When Al2(SeO4)3 [R-3] is calculated with r2SCAN meta-GGA, the formation energy is -1.42 eV atom⁻¹. In the lab, Al2(SeO4)3 (phase not stated) shows a formation enthalpy of -2561.7 kJ/mol (298.15 K, crystallinity not checked, solution calorimetry).
We ran r2SCAN meta-GGA on KSbTeO6 [P-31c] and found that its formation energy is -1.50 eV atom⁻¹.
We ran r2SCAN meta-GGA on Li2Sn(OH)6 [P-31m] and found that its formation energy is -1.44 eV atom⁻¹.
We ran r2SCAN meta-GGA on G-phase Ta6Co16Ge7 and found that its formation energy is -0.21 eV atom⁻¹.
We ran r2SCAN meta-GGA on CaSO4 [I4_1/a] and found that its formation energy is -2.34 eV atom⁻¹. Measurements on CaSO4 (Cmcm) find a formation enthalpy of -1434.1 kJ/mol (298 K, insoluble form).
We ran r2SCAN meta-GGA on Ba3Sc2O6 [I4/mmm] and found that its formation energy is -3.33 eV atom⁻¹.
We ran HSE06 hybrid DFT on Sr9Cu2Cd4O14 [C2/m] and found that its formation energy is -2.02 eV atom⁻¹.
We ran optB86b-vdW on TiCuSiAs [P4/nmm] and found that its formation energy is -0.49 eV atom⁻¹.
We ran r2SCANh on Sr4PbO6 [R-3c] and found that its formation energy is -2.48 eV atom⁻¹.
When SrCu2O2 [I4_1/amd] is calculated with r2SCAN meta-GGA, the formation energy is -1.52 eV atom⁻¹.
When NaSi3BO8 [P-1] is calculated with r2SCAN+rVV10, the formation energy is -2.90 eV atom⁻¹.
We ran r2SCAN meta-GGA on RhAl8 [I4/mmm] and found that its formation energy is -0.23 eV atom⁻¹.
We ran r2SCAN+rVV10 on Rb2TeSe4 [C2/m] and found that its formation energy is -0.75 eV atom⁻¹.
We ran r2SCAN meta-GGA on Ti3Ta2C4 [C2/m] and found that its formation energy is -0.89 eV atom⁻¹.
When InAlBi2 [I-42d] is calculated with r2SCAN+rVV10, the formation energy is -0.01 eV atom⁻¹.
We ran r2SCAN meta-GGA on KTeF5 [Pbcm] and found that its formation energy is -2.58 eV atom⁻¹.